DFT results

Sc2CuAl3 (space group Cm) was studied in hybrid DFT (HSE06), where its calculated Eg equals 0.00 eV.
BeHgS₂ (space group I-42d) was studied in DFT (LDA), where its calculated Eg equals 1.35 eV.
Within hybrid DFT (HSE06), PbGe₂Te₃ (space group Cm) (under biaxial strain of -2% in the (001) plane) is found to have a calculated Eg of 0.78 eV.
BaSr2NiO4 (space group C2/c) was studied in rev-vdW-DF2, where its calculated Eg equals 0.59 eV.